Simulation summary

a dielectric-dependent hybrid with spin–orbit coupling run on β-Ga1.75In0.25O3/β-Al0.25In0.5Ga1.25O3 interface, strained to β-Al0.25In0.5Ga1.25O3 (−201) finished: conduction-band offset (β-Al0.25In0.5Ga1.25O3 minus β-Ga1.75In0.25O3) = 0.136 eV, calculated bandgap of β-Ga1.75In0.25O3 = 4.60 eV, calculated bandgap of β-Al0.25In0.5Ga1.25O3 = 4.55 eV
r2SCAN+rVV10 with HSE06 band edges run on α-GaGeTe(0001) with a tetragonal LaOBr(001) overlayer finished: valence-band offset (LaOBr minus GaGeTe) = -3.11 eV, conduction-band offset (LaOBr minus GaGeTe) = 1.11 eV